| Formula | Case | Theory | Remark | Result |
|---|---|---|---|---|
| B + Cs system (two neutral atoms in free space) | lowest electronic state found, classical scattering by the repulsive part of the potential, by centre-of-mass energy | scalar-relativistic MP2 | not checked against measurements | momentum-transfer cross section (at 100 eV) 3.11 Å²; momentum-transfer cross section (at 300 eV) 1.66 Å² |
| Xe + W system (two neutral atoms in free space) | lowest electronic state found, classical scattering by the repulsive part of the potential, by centre-of-mass energy | scalar-relativistic LDA | not checked against measurements | momentum-transfer cross section (at 100 eV) 5.89 Å²; momentum-transfer cross section (at 300 eV) 3.78 Å²; momentum-transfer cross section (at 1000 eV) 2.15 Å²; momentum-transfer cross section (at 3000 eV) 1.21 Å² |